DFT results

formula	symmetry	case	theory	remark	result
beta′-LiNiPO$_4$	-	substitutional Sb on the P site (Sb$_\text{P}$), 1 in every 6 substituted	PBEsol+DMFT	-	largest local d moment surviving at long times in the paramagnet 1.889 Bohr magnetons; maximum instantaneous local moment of a d shell 1.918 Bohr magnetons
PtNi$_2$B(010) slab	Cmcm	film 8.3 angstroms in thickness	DFT (LDA)	-	vacuum work function 5.33 eV
Pd3Au3Ga2	P-62m	(10-10) surface, 12.2 Å film	DFT-r2SCAN	-	average distance from each atom to its closest neighbor 2.620 Å; separation of the film's two opposite outermost atomic planes 10.70 Å; shortest interatomic distance d$_{min}$ 2.498 Å
Au$_3$Sn$_2$Sb$_2$(110) slab	C2/m	film 8.1 angstroms in thickness	BLYP	-	vacuum work function 4.04 eV
Pb$_5$S$_2$SeTe$_2$(010) slab	Imm2	film 12.4 angstroms in thickness	HSEsol	-	computed smallest direct gap 1.564 eV
ordered Zr$_{0.5}$Ti$_{0.5}$F$_3$	R$\bar{3}$m	-	EV93	-	DOS near E$_F$ (about ±0.4 eV) 0.477 states/eV per atom; maximum spin magnetic moment on a single atom 1.418 Bohr magnetons
In$_4$GaAs$_2$Sb$_3$	I$\bar{4}$m2	-	DFT-HSE06	-	computed ε(lowest unoccupied) − ε(highest occupied) 0.154 eV
Mg$_9$Si$_5$	P6$_3$/m	substitutional Au on the Si site (Au$_\text{Si}$) (site 3 of 3), 1 in every 10 substituted	DFT-PBEsol	-	substitution energy E$_{sub}$ -0.70 eV
Ti$_3$Nb$_3$GeSi$_2$	P$\bar{6}$2m	-	DFT-HSE06	-	compression modulus 182 GPa
YScAgIn	F$\bar{4}$3m	neutral Ag-on-In antisite defect (Ag$_\text{In}$), relative to the pure elements, supercell of 32 atoms	DFT-HSE06	doubtful: it includes the strain energy of another functional's geometry	defect formation energy 0.73 eV
L10 CoPt	-	substitutional Ti on the Pt site (Ti$_\text{Pt}$), 1 in every 16 substituted	r2SCAN+rVV10	doubtful	substitution energy E$_{sub}$ -0.87 eV
Au$_3$Ag$_2$Zn$_2$(001) slab	C2/m	film 12.6 angstroms in thickness	DFT-r2SCAN	-	γ$_{surf}$ 1.18 J m⁻²
TaV$_5$	P2/m	-	PBEsol+DMFT	-	largest local d moment surviving at long times in the paramagnet 0.369 Bohr magnetons; maximum instantaneous local moment of a d shell 1.909 Bohr magnetons; quasiparticle mass enhancement 1.308
Sr$_3$CoC$_3$N$_3$	P6$_3$/m	-	DFT-HSE06	-	hole conductivity effective mass (directional harmonic mean) 3.431 m₀
β-HgB$_4$O$_7$	-	neutral B-site vacancy (V$_\text{B}$) (site 2 of 2), supercell of 48 atoms	DFT-PBEsol	-	M$_{tot}$ per cell 3 Bohr magnetons; maximum spin magnetic moment on a single atom 0.500 Bohr magnetons
Ti$_2$VSi$_2$Ge(010) slab	Cmmm	film 10.7 angstroms in thickness	r2SCAN+rVV10	-	γ$_{surf}$ 1.32 J m⁻²
Cs$_2$PbSn$_2$Te$_4$	C2/m	-	DFT-HSE06	-	computed maximum gap around the Fermi energy 1.103 eV; computed ε(lowest unoccupied) − ε(highest occupied) 1.103 eV
MgCdZn$_4$O$_6$	Pm	-	DFT-HSE06	-	computed maximum gap around the Fermi energy 2.253 eV; computed ε(lowest unoccupied) − ε(highest occupied) 2.253 eV
monoclinic NiWO$_4$	-	substitutional Sb on the W site (Sb$_\text{W}$), x_Sb = 25%	vdW-DF-C09	not the ground state	M$_{tot}$ per cell 7.022 Bohr magnetons; maximum spin magnetic moment on a single atom 1.513 Bohr magnetons
BaAg2Al2	P4/nmm	(100) surface, 9.2 Å film	r2SCAN+SOC	-	vacuum work function 3.32 eV
Pd$_6$Ge$_2$As(10$\bar{1}$0) slab	P$\bar{6}$2m	film 17.8 angstroms in thickness	DFT-r2SCAN	-	vacuum work function 4.68 eV
Co$_2$Pt$_2$Cu$_3$	C2/m	-	EAM (force field)	-	compression modulus 169 GPa
Ti$_3$Se$_4$	C2/m	-	DFT-r2SCAN	-	DOS near E$_F$ (about ±0.2 eV) 0.819 states/eV per atom
Ag$_5$F$_4$Br(100) slab	I4/m	film 7.8 angstroms in thickness	DFT-PBEsol	doubtful: the cells may differ in a second way, such as a distortion that only some of them made, so their differences needn't come from the stated change	ionisation energy 5.52 eV
beta-MoSi$_2$	P6$_2$22	substitutional Cu on the Mo site (Cu$_\text{Mo}$), 1 in every 9 substituted	BEEF-vdW	-	substitution energy E$_{sub}$ 3.40 eV
NiAs-type IrSn	-	substitutional Zr on the Sn site (Zr$_\text{Sn}$), x_Zr = 4.17%	DFT-PBEsol	-	DOS near E$_F$ (about ±0.4 eV) 0.448 states/eV per atom
PtSSe	C2/m	sheet, 4 layers	rVV10	-	computed energy gap 0.28 eV
Ti$_3$Si$_2$	P4/mbm	-	DFT (LDA)	-	DOS near E$_F$ (about ±0.4 eV) 0.807 states/eV per atom
RbKCdO$_2$	I4mm	-	DFT-HSE06	-	computed energy gap 2.99 eV
Ni$_3$In	P6$_3$/mmc	substitutional Ag on the In site (Ag$_\text{In}$), 1 in every 6 substituted	vdW-DF-cx	doubtful: it includes the strain energy of another functional's geometry	substitution energy E$_{sub}$ 1.34 eV
Ga$_5$Al$_3$PAs$_7$	P1	substitutional Se on the As site (Se$_\text{As}$) (site 6 of 7), 1 in every 14 substituted	DFT-HSE06	doubtful: it includes the strain energy of another functional's geometry	substitution energy E$_{sub}$ 0.83 eV
SrCu2O2	I41/amd	Zr substituting for Sr, 1 in 6	DFT-r2SCAN	-	unit-cell parameter a 5.491 Å; c-axis length 9.655 Å; average distance from the impurity site to the 6 nearest atoms 2.143 Å; lattice volume change on a per-atom basis -0.372 %